## amorphous InGaZnO4 (cooled at 270 K/ps), In atom (neighbours O at 2.02, 2.10, 2.13, 2.14 and 2.40 Å; nearest metal Zn at 2.90 Å; 2.48 Å from the defect) at an O vacancy (charge +1; the missing O was bonded to 2 In and 1 Zn; nearest metals Zn at 1.9 Å, In at 2.2 Å, In at 2.5 Å, Zn at 2.8 Å and Zn at 3.1 Å)
LAK on r²SCAN geometries results
remark: a learned potential made the glass; this form is never the stable one in HSE06
s contribution to the local spin moment in the PAW sphere: 0.001 electrons
p component of the local spin magnetization in the PAW sphere: -0.001 electrons
spin-up minus spin-down d occupation in the atom's PAW sphere: 0.000 electrons

## gas-phase electron-impact dissociative ionization AlI + e⁻ → Al⁺ + I + 2e⁻
B2GP-PLYP-D3(BJ)//ωB97X-D3(BJ) results
remark: not checked against measurements
thermochemical threshold E$_{th}$(0 K): 9.58 eV

## gas-phase dissociation CuCp(OH2) → CuCp + H2O
ωB97M-V//ωB97X-D3(BJ) results
remark: not checked against measurements
bond strength (BDE, 0 K): 0.83 eV

## third transition state in the aqueous cleavage of the Si-N bond of SiF3-N(SiH3)2 (a cluster model of silicon nitride) by acid hydrolysis with H3O⁺, 3 further explicit waters, etchant at 1 mol/L, associative path; at this point: H transfer
ωB97M-V/SMD//B3LYP-D4 results
Si-N WBO (bond to leaving group): 0.61
central Si atomic charge (IAO): 1.98 e
q$_{IAO}$(leaving N): -1.24 e